Calculated properties

Task: estimate the ωB97X-D3(BJ) result for the gas-phase adduct of Pt(CH₃)₂ with HBr preceding oxidative addition to form PtH(CH₃)₂Br (singlet state).
Answer: S − S(separated reactants) at 298 K and 1 bar -118.8 J/(mol K) and Hirshfeld partial charge summed over the first reactant's atoms -0.17 e

Q: What does ωB97X-D3(BJ) give for the reactant adduct in the vapor-phase protolysis step RuF₅ + HCOOH → Ru(HCOO)F₄ + HF (quartet PES)?
A: The S − S(separated reactants) at 298 K and 1 bar is -166.6 J/(mol K), the Hirshfeld partial charge summed over the first reactant's atoms is -0.21 e and the sum of atomic spin populations over the first reactant is 2.97.

Q: What does ωB97X-D3(BJ) give for the reactant complex of the gas-phase ligand exchange TiCpCl3 + AlCl3 → TiCl4 + AlCpCl2 (singlet state)?
A: The S − S(separated reactants) at 298 K and 1 bar is -181.8 J/(mol K), the r_Cl–Al (extra reactant–reactant bond) is 2.32 Å, the bond order (Mayer) of the additional Cl···Al bonding interaction between the reactants is 0.58 and the Hirshfeld partial charge summed over the first reactant's atoms is 0.31 e.

Q: What does ωB97X-D3(BJ) give for the gas-phase MoBr₄···BCl₃ adduct formed prior to ligand exchange to MoBr₃Cl and BBrCl₂ (spin multiplicity 3)?
A: The S − S(separated reactants) at 298 K and 1 bar is -130.9 J/(mol K), the Hirshfeld partial charge summed over the first reactant's atoms is 0.01 e and the sum of atomic spin populations over the first reactant is 2.00.

Q: What does ωB97X-D3(BJ) give for the product complex of the gas-phase ligand exchange Ir(Me-amd)(CO)2 + SiH2Cl2 → IrCl(CO)2 + SiH2ClN(C(CH3)(NCH3))(CH3) (singlet; Me-amd: N,N'-dimethylacetamidinate)?
A: The S − S(separated reactants) at 298 K and 1 bar is -189.3 J/(mol K), the r_Ir–Si (extra reactant–reactant bond) is 2.97 Å, the bond order (Mayer) of the additional Ir···Si bonding interaction between the reactants is 0.26 and the Hirshfeld partial charge summed over the first reactant's atoms is 0.27 e.

Q: What does ωB97X-D3(BJ) give for the pre-reactive complex of the abstraction WF₆ + GeH₃ → WF₅ + GeH₃F in the gas phase (2S+1 = 2)?
A: The S − S(separated reactants) at 298 K and 1 bar is -84.0 J/(mol K), the Hirshfeld partial charge summed over the first reactant's atoms is 0.02 e and the sum of atomic spin populations over the first reactant is 0.01.

Q: What does ωB97X-D3(BJ) give for the reactant complex of the gas-phase ligand exchange Ru(MeCp)2 + Al(CH3)3 → Ru(MeCp)(CH3) + Al(MeCp)(CH3)2 (singlet state)?
A: The S − S(separated reactants) at 298 K and 1 bar is -180.7 J/(mol K) and the Hirshfeld partial charge summed over the first reactant's atoms is 0.27 e.

Q: What does ωB97X-D3(BJ) give for the reactant adduct in the vapor-phase protolysis step RhCl₃ + CH₃SH → Rh(CH₃S)Cl₂ + HCl (singlet state) (remark: a ground state's spin is unsure)?
A: The S − S(separated reactants) at 298 K and 1 bar is -166.0 J/(mol K).

Task: estimate the ωB97X-D3(BJ) result for the gas-phase HfHI₃···BH₃ adduct formed prior to ligand exchange to HfH₂I₂ and BH₂I (singlet state).
Answer: S − S(separated reactants) at 298 K and 1 bar -153.5 J/(mol K), r_Hf–B (extra reactant–reactant bond) 2.27 Å, bond order (Mayer) of the additional Hf···B bonding interaction between the reactants 0.63, r_Hf–H (extra reactant–reactant bond) 2.09 Å, bond order (Mayer) of the additional Hf···H bonding interaction between the reactants 0.31 and r_H–B (extra reactant–reactant bond) 1.26 Å

Task: estimate the ωB97X-D3(BJ) result for the product complex for the gas-phase ligand-exchange reaction GaH(CH₃)₂ + AlH₃ → GaH₂(CH₃) + AlH₂(CH₃) (singlet state).
Answer: S − S(separated reactants) at 298 K and 1 bar -150.6 J/(mol K), r_Ga–Al (extra reactant–reactant bond) 2.58 Å, bond order (Mayer) of the additional Ga···Al bonding interaction between the reactants 0.35, r_Ga–H (extra reactant–reactant bond) 1.75 Å, bond order (Mayer) of the additional Ga···H bonding interaction between the reactants 0.46 and Hirshfeld partial charge summed over the first reactant's atoms -0.05 e

Q: What does ωB97X-D3(BJ) give for an intermediate of the gas-phase oxidative addition MoHCp(CO)2 + CH4 → MoH2(CH3)Cp(CO)2 (singlet, containing both reactant and product bonds, off the reaction pathway)?
A: The S − S(separated reactants) at 298 K and 1 bar is -127.4 J/(mol K) and the Hirshfeld partial charge summed over the first reactant's atoms is -0.07 e.